CH₃C(CH)CC(CH)CH₃ adsorbate on Ru(10-11) by optB88-vdW//rev-vdW-DF2 (remark: the same calculation in rev-vdW-DF2 missed its lab check) => ΔE_form (ref. CH₄(g) and H₂(g)) 4.60 eV